Calculated properties

Calculations on In-site W near the a-HfO2/a-In3GaZn2O8 interface (d_int = 1.3 Å (in a-In3GaZn2O8, from interface #1)) with HSE06 (remark: one site in one model; shallow levels aren't counted; includes a wider rearrangement of the stack) yield a Fermi-level-independent charge state in the band gap of amorphous In3GaZn2O8 of 3 e.